Computed values

Re3WZr2(11-20) (R-3, rhombohedral) / DFT-r2SCAN / surface energy σ 2.86 J/m2